Calculated properties

We ran DFT-r2SCAN on a neutral Ga interstitial in InGa3Sb4 [Amm2] (32-atom cell) and found that its calculated gap between the highest occupied and lowest unoccupied levels is 0.000 eV.
We ran DFT (LDA) on Mg substituting for In (next to 1 As, 1 P and 2 Sb) in In2Al2SbPAs2 [Pm] (12.5% Mg) and found that its calculated gap between the highest occupied and lowest unoccupied levels is 0.000 eV.
When a Pt-for-Cu substitution (PtCu) (site 1 of 2) in kesterite copper zinc germanium selenide (1 in 8) is calculated with DFT-PBE, the calculated gap between the highest occupied and lowest unoccupied levels is 0.000 eV.
We ran r2SCAN+rVV10 on a B-for-Si substitution (BSi) (site 2 of 2) in C2SiSn [P3m1] (25% B) and found that its calculated gap between the highest occupied and lowest unoccupied levels is 0.000 eV.